Simulation summary

Cu2SiO3 (space group Cmc21, orthorhombic) | DFT-r2SCAN | theoretical density 4.19 g cm⁻³ | energy above the convex hull of competing phases 135 meV/atom | cohesive energy 5.13 eV per atom
Al4Cd2S7 (space group Cmm2, orthorhombic) | r2SCAN+rVV10 | theoretical density 3.19 g cm⁻³ | energy above the convex hull of competing phases 40 meV/atom | cohesive energy 4.08 eV per atom
Ti6V2C3N4 (space group I4/mmm) | DFT-r2SCAN | theoretical density 5.23 g cm⁻³ | energy above the convex hull of competing phases 76 meV/atom | cohesive energy 6.65 eV per atom | D(EF) 0.37 per eV per atom
Sn3Hf6C4 (space group P63/mmc, hexagonal) | DFT-r2SCAN | theoretical density 11.46 g cm⁻³ | energy above the convex hull of competing phases 44 meV/atom | cohesive energy 6.86 eV per atom | D(EF) 0.25 per eV per atom